{"formula": "Ge1 Si4", "sg": "Cm", "case": "Al substitutional on Si (site 6 of 8), site fraction 1/24", "xc": "PET-OMAD-S (machine-learned potential)", "energy of substitution [eV]": 0.48}